{"formula": "Cr3Ge3HfTi2", "sg": "Pnma, No. 62", "xc": "DFT-r2SCAN", "volume per atom [Å^3/atom]": 16}
{"formula": "CuZn3O3", "sg": "Pm", "xc": "DFT-r2SCAN", "crystallographic density Dx [g/cm³]": 6.14, "signed distance to the hull of all other phases (positive above) [meV atom⁻¹]": 52, "cohesive energy per atom [eV atom⁻¹]": 3.76, "DOS(EF) [per eV per atom]": 0.05}